Calculated properties

With LDA, we obtain for a Na_Y center (site 1 of 2) in C-type Y2O3 (1 in 16) (remark: doubtful: it includes the strain energy of another functional's geometry) a substitution energy of 9.50 eV. Calculations on Lu substituting for Y in YVO4 in I41/amd (1 in 6) with optB88-vdW (remark: doubtful: it includes the strain energy of another functional's geometry) yield a substitution energy of 0.40 eV. With SevenNet-l3i5 (machine-learned potential), we obtain for a Pb_Mg center in Ba2SrMg in P4/mmm (1 in 8) a substitution energy of -1.24 eV. With LDA, we obtain for an As_Ge center (site 2 of 3) in SnGe6Si in I-4 (1 in 24) (remark: doubtful: it includes the strain energy of another functional's geometry) a substitution energy of 0.41 eV. With TM, we obtain for a C_Se center in stannite Cu2ZnSnSe4 (1 in 16) (remark: doubtful: it includes the strain energy of another functional's geometry) a substitution energy of 3.64 eV. With PET-MAD-S 1.6 (machine-learned potential), we obtain for a Te_Sb center (site 2 of 3) in Ga3AlAsSb3 in P1 (1 in 12) a substitution energy of -0.18 eV. With BLYP, we obtain for Sb substituting for Te in Hg2STe in P-4m2 (1 in 8) (remark: doubtful: it includes the strain energy of another functional's geometry) a substitution energy of 0.78 eV. With r²SCAN, we obtain for an Au_Fe center in Sc2FeCo3 in R-3m (1 in 4) a substitution energy of 0.07 eV. With r²SCAN, we obtain for a Sc_Y center (17-fold site) in Y3Ag3Ga8 in C2/m (1 in 6) a substitution energy of 0.56 eV. With PBEsol, we obtain for a Ga_Si center (site 6 of 7) in SiGe in P1 (1 in 14) (remark: doubtful) a substitution energy of 0.34 eV. Calculations on a Be_Zn center in chalcopyrite ZnSnAs2 (1 in 8) with optB88-vdW (remark: doubtful: it includes the strain energy of another functional's geometry) yield a substitution energy of 0.01 eV. With HSE06, we obtain for an Ir_Rh center (12-fold site) in Rh3CuGa4 in C2/m (1 in 12) a substitution energy of 0.57 eV. Calculations on an In_Ni center in A15 V3Ni (1 in 8) with LDA (remark: doubtful: it includes the strain energy of another functional's geometry) yield a substitution energy of 1.64 eV. Calculations on a Cd_Al center (12-fold site) in CaRhAl5 in P4/mmm (1 in 20) with r2SCAN+SOC (remark: doubtful: it includes the strain energy of another functional's geometry) yield a substitution energy of 0.24 eV. Calculations on Ni substituting for Ag in Hf2AgCu in P4mm (1 in 8) with optB88-vdW (remark: doubtful: it includes the strain energy of another functional's geometry) yield a substitution energy of -0.39 eV. Calculations on As substituting for Te (site 1 of 2) in Zr3SSe3Te2 in P3m1 (1 in 8) with LDA (remark: doubtful: it includes the strain energy of another functional's geometry) yield a substitution energy of 1.00 eV. Calculations on a Re_Au center in purple gold (AuAl2) (1 in 16) with r²SCAN (remark: doubtful) yield a substitution energy of 2.15 eV. With HSE06, we obtain for a Li_Ag center (12-fold site) in YAg8Al4 in C2/m (1 in 16) a substitution energy of -0.17 eV. Calculations on a W_Sc center in ScTe2 in C2/m (1 in 10) with HSE06 yield a substitution energy of 4.57 eV. Calculations on a Cu_Pd center (5-fold site) in MgPd4Sn2 in R-3m (1 in 16) with PET-OMat-S (machine-learned potential) yield a substitution energy of 0.96 eV. With PET-OMat-S (machine-learned potential), we obtain for a Ga_Zn center in Ta4ZnC2P in P-6m2 (1 in 4) a substitution energy of -0.61 eV. With LDA, we obtain for a Na_Sr center in Sr2Pt3Sn in R-3m (1 in 8) (remark: doubtful: it includes the strain energy of another functional's geometry) a substitution energy of 0.94 eV. With PBEsol, we obtain for a Ge_Sn center in Nb6FeSn2 in P31m (1 in 6) a substitution energy of -0.99 eV. Calculations on a Si_Be center in B3 BeS (1 in 27) with HSE06 (remark: doubtful: it includes the strain energy of another functional's geometry) yield a substitution energy of 5.33 eV.